Simulation summary

With r2SCAN+rVV10, we obtain for the (001) surface of VCr3 (Cmcm) (8.1 Å film) a work function φ of 4.95 eV. With HSE06, we obtain for MgIn2Ga2(100) (P4/mbm, #127) (7.2 Å thick film) a work function φ of 4.03 eV. Calculations on PtCuAl3(11-20) (P3m1, #156) (8.4 Å thick film) with AM05 yield a work function φ of 4.46 eV. With LDA, we obtain for Ti2AgAl3(010) (Cmmm, #65) (12.4 Å thick film) a work function φ of 4.32 eV. With PBEsol, we obtain for the (110) surface of TiSe (Pnma) (9.0 Å film) a work function φ of 3.99 eV. Calculations on Co2AlSi(110) (Fm-3m, #225) (5.9 Å thick film) with BEEF-vdW yield a work function φ of 5.06 eV. Calculations on the (110) surface of Sc4AgZn (P4/mmm) (9.2 Å film) with HSEsol yield a work function φ of 3.19 eV. With r2SCAN+SOC, we obtain for the (101) surface of Y4ScS4 (I4/m) (9.1 Å film) a work function φ of 2.88 eV. Calculations on the (10-10) surface of MgSc2N (P63/mmc) (13.9 Å film) with v2-sregTM yield a work function φ of 3.30 eV. With r2SCAN, we obtain for the (100) surface of V5Ge (Cmmm) (4.1 Å film) a work function φ of 4.60 eV. With PBEsol, we obtain for the (110) surface of VWGeSi3 (P4mm) (4.5 Å film) a work function φ of 4.51 eV. Calculations on a (110) film of Sc4Ru3Si (about 9 Å thick (on the ordered crystal's own axes)) with PBEsol yield a work function φ of 4.15 eV. Calculations on a (100)-oriented slab of Mg2Zn2Al (ca. 13 Å thick, in the ordered crystal's own setting, outermost Mg sites occupied by In) with PBEsol yield a work function φ of 4.27 eV. Calculations on RuPt(110) (P4/nmm, #129) (7.6 Å thick film) with r2SCAN yield a work function φ of 5.29 eV. With HSE06, we obtain for Pd6AuIn8(11-20) (R-3, #148) (7.8 Å thick film) a work function φ of 4.40 eV. With AM05, we obtain for PtIn2(101) (I4/mcm, #140) (10.6 Å thick film) a work function φ of 4.07 eV. With PBEsol, we obtain for BaZn2InSn(100) (P4/nmm, #129) (9.3 Å thick film) a work function φ of 3.59 eV. With HSE06+D3(BJ), we obtain for a two-dimensional (2D) nanosheet of Sn2Se3 (R-3m, #166) (layer count 3) a work function φ of 5.04 eV. With HISS, we obtain for MgTi5(11-20) (P-6m2, #187) (8.8 Å thick film) a work function φ of 3.43 eV. With optB88-vdW, we obtain for a (11-20)-oriented slab of TiMoC (with a thickness of about 8 Å) a work function φ of 3.41 eV. With PBEsol, we obtain for ordered Sn0.5Ge0.5(001) (Pmma, #51) (18.5 Å thick hydrogen-passivated film) a work function φ of 4.43 eV. Calculations on TiV3(100) (P4/nmm, #129) (6.0 Å thick film) with HSE06 yield a work function φ of 3.53 eV. Calculations on MgCu5(100) (C2/m, #12) (11.6 Å thick film) with MS0 yield a work function φ of 4.27 eV. Calculations on La2YNi(001) (Pnma, #62) (9.4 Å thick film) with HSE06 yield a work function φ of 3.01 eV. With HSE12s, we obtain for ZrPdSn(100) (Pnma, #62) (13.0 Å thick film) a work function φ of 4.37 eV. Calculations on the (001) surface of Ag8Al (I4/mmm) (4.1 Å film) with PBEsol yield a work function φ of 4.48 eV. Calculations on NiCu2(0001) (P-3m1, #164) (12.2 Å thick film) with r2SCAN (remark: doubtful) yield a work function φ of 4.94 eV. Calculations on SrPd2Bi(010) (Pna2_1, #33) (9.7 Å thick film) with r2SCAN yield a work function φ of 3.55 eV. Calculations on Ca3YHf2As6(010) (C2/m, #12) (11.9 Å thick film) with MS0 yield a work function φ of 4.50 eV. With HSEsol, we obtain for a sheet of Ti2SbTe2 (R-3m) (2 layers) a work function φ of 4.78 eV. Calculations on a sheet of VSnSe4 (C2/m) (1 layer) with r2SCAN yield a work function φ of 5.77 eV. Calculations on W3GeSi5(110) (I4mm, #107) (6.8 Å thick film) with r2SCAN+SOC yield a work function φ of 4.33 eV.